Calculated properties

| Compound | Symmetry | System | Method | Remark | net magnetization [Bohr magnetons per atom] | experimental value |
|---|---|---|---|---|---|---|
| γ′-Co4N | - | - | r2SCAN | - | 1.35 | - |
| Fe2PtNi | I4/mmm | - | PBEsol | - | 1.60 | - |
| AlFeLa2O6 | P4/mmm, #123 | under 4 GPa | PBE | doubtful | 0.25 | - |
| FeNbSe4 | P-6m2, #187 | biaxial ε∥ = -1.2%, (0001) plane | LDA | - | 0.24 | - |
| BMnO4Pd | Pnma, #62 | - | PBE+U | - | 0.57 | - |
| F6NaPtV | P42nm, #102 | - | r2SCAN | - | 0.22 | - |
| RhSi3Tb | I4mm, #107 | biaxially strained by +1.5% in the (001) plane, cell otherwise fixed | PBE | - | 1.16 | - |
| hexagonal FeTe | P63/mmc | +1% uniaxial strain along [0001], other dimensions held | LDA | - | 1.00 | - |
| Heusler Co2GaMn | Fm-3m, #225 | - | LDA | - | 1.02 | saturation moment per atom = 1.01 μB (L21, spontaneous magnetisation at 4.2 or 5 K) |
| oxyvanite (O5V3) | - | biaxial ε∥ = -2%, (001) plane | PBEsol | - | 0.57 | - |
| CoNiSnZn | P4mm, #99 | - | PBE | - | 0.19 | - |
| CrF7Y | P21, #4 | - | PBE+U | - | 0.22 | - |
| Al2CoRh | P4/mmm, #123 | - | LDA (VWN) | - | 0.00 | - |
| L12 Fe3Pd | Pm-3m, #221 | - | PBE | - | 2.10 | - |
| O6RuSr2Zr | I4/m, #87 | - | PBE | - | 0.20 | - |
| Al2CoGeNi2 | P4mm, #99 | ε_[110] = +2.4%, uniaxial | PBE | - | 0.10 | - |